amorphous In2O3, In atom (bonded to 6 O; 3.29 Å from the defect) at an O vacancy holding one H (charge +1; as H on metal; the missing O was bonded to 3 In; nearest metals In at 2.3 Å, In at 2.7 Å, In at 2.8 Å, In at 2.8 Å and In at 3.6 Å) by DFT-r2SCAN (remark: not checked against measurements; a learned potential made the glass; without the cell's charged background, about 0.2 eV higher per unit of positive charge; with the core hole its sign may differ) -> initial-state indium 1s core-electron binding energy minus its mean value in the film without defects -0.09 eV, initial-state chemical shift of the In 1s XPS binding energy from the same atom's defect-free value -0.01 eV
amorphous Si3N4 with 4.3 NH2 and 4.3 NH per nm², reaction N-H* + SnCl4 → N-SnCl3* + HCl, 1.16 nm² cell, gas at 10 Pa by transition-state theory on HSE06-D3(BJ)//r2SCAN+rVV10 (remark: r2SCAN+rVV10 missed its lab check on sticking probabilities; its edge-sharing tetrahedra may be unusually reactive; one patch of a glass that a learned potential made; the saddle may be that of another motion; the slab has a lower form) -> Arrhenius Ea of the reaction from the adsorbed state at 250 °C 0.65 eV, log10 of the rate constant from the adsorbed state in s⁻¹ at 250 °C 7.2, log10 of the rate constant of the reverse reaction in s⁻¹ at 250 °C 12.8, base-10 logarithm of the reactive sticking coefficient, 250 °C 0.0
*CH2NH2 → *CH2NH + *H over Co(0001) by rev-vdW-DF2 (remark: this method missed its lab check) -> activation energy from the adsorbed reactant 1.04 eV
(2×1)-reconstructed silicon (100) surface with one hydrogen atom bonded to each dimer atom, one impact of a neutral 25 eV Ar atom, incident along the normal, on a line that passes 0.35 Å from H 1.4 Å above the top and 0.28 Å from Si at the top, slab at 0 K, depths below the host's highest atom, negative above it by r2SCAN molecular dynamics (remark: one trajectory, not a mean) -> net potential-energy increase ΔEp after 1.2 fs 0.00 eV, net potential-energy increase ΔEp after 7.1 fs 0.15 eV, net potential-energy increase ΔEp after 13.1 fs 1.11 eV, net potential-energy increase ΔEp after 19.6 fs 3.00 eV, net potential-energy increase ΔEp after 26 fs 5.33 eV, net potential-energy increase ΔEp after 33.2 fs 10.71 eV